DFT results

According to r²SCAN, AuCa$_2$Sr [Cmcm] has a logarithmic derivative of the magnetic moment with respect to volume of -2.34 and a bulk modulus of 22.3 GPa. At the r²SCAN level, Cd$_3$Er [Cmcm] shows an unscreened plasma energy of the conduction electrons of 4.87 eV, a minimum unscreened plasma energy over polarizations of 4.08 eV, a position of the lowest plasmon resonance of 10.59 eV, a plasmonic FOM (−Re ε/Im ε) at 633 nm of 0.50, a solar absorptance of an opaque sample of 36 % and a T$_{vis}$ of a 10 nm film of 28 %. According to r²SCAN, Ag3RhF6 [C2/m] has a C$_{46}$ of -4.1 GPa. According to r²SCAN, CoCa$_3$N$_3$ [P6$_3$/m] has a convex hull distance ΔE$_{hull}$ of 0.0 meV per atom, an E$_{coh}$ of 4.47 eV per atom and a calculated density of 3.33 g/cm^3. At the r²SCAN level, Ag$_5$Zr [C2/m] shows a ρλ along the worst axis of 19.2 ×10⁻¹⁶ Ω m². According to r2SCAN + SOC, BiAcCs$_2$S$_4$ [P2/m] has a spin-orbit-induced spin splitting in the valence band of 0.00 meV, a linear spin-splitting coefficient for holes of 0.00 eV Å, a spin splitting Δ$_{CB}$ of 0.00 meV and a SOC-induced spin-splitting parameter α (conduction band) of 0.00 eV Å. At the r²SCAN level, Nb5Rh6Au [Immm] shows an interband ε$_2$ at 0.5 eV of 117, an interband ε$_2$ at 0.75 eV of 92, an interband ε$_2$ at 1 eV of 65, an interband ε$_2$ at 1.25 eV of 49, an interband ε$_2$ at 1.5 eV of 40 and an interband ε$_2$ at 2 eV of 32. According to r²SCAN, PtCo$_2$Zr [P4/mmm] has an interband ε$_2$ at 0.5 eV of 23, an interband ε$_2$ at 0.75 eV of 12, an interband ε$_2$ at 1 eV of 14, an interband ε$_2$ at 1.25 eV of 19, an interband ε$_2$ at 1.5 eV of 22 and an interband ε$_2$ at 2 eV of 39.